According to DFT-PBE, half-Heusler TiNiSi (no spin) has a formation energy per atom of -0.77 eV/atom.
At the r2SCAN+U level, MnCrO2(OH)2 (Pc) shows a formation energy per atom of -1.79 eV/atom.
According to r2SCAN+U, Sr3FeO5 (P-1) has a formation energy per atom of -2.55 eV/atom.
At the DFT-r2SCAN level, Ag2Zn3ZrF12 (P4/mmm) shows a formation energy per atom of -2.55 eV/atom.
At the DFT-r2SCAN level, Ca2MnGe2 (Cmcm) shows a formation energy per atom of -0.66 eV/atom.
At the DFT-r2SCAN level, Cd3AsAt3 (Amm2) shows a formation energy per atom of -0.42 eV/atom.
According to DFT-r2SCAN, KNa5O3 (P-3m1) has a formation energy per atom of -1.31 eV/atom.
According to DFT-r2SCAN, TiCuBe4 (Cmmm) has a formation energy per atom of -0.19 eV/atom.